{"compound": "tetragonal Sr2CrO3Br", "space_group": "P4/nmm", "method": "r²SCAN+U+rVV10", "vibrational Helmholtz energy A_vib at 50 K [meV per atom]": 50, "vibrational Helmholtz energy A_vib at 100 K [meV per atom]": 47, "vibrational Helmholtz energy A_vib at 200 K [meV per atom]": 34, "vibrational Helmholtz energy A_vib at 298 K [meV per atom]": 11, "vibrational Helmholtz energy A_vib at 600 K [meV per atom]": -96, "vibrational Helmholtz energy A_vib at 1000 K [meV per atom]": -297}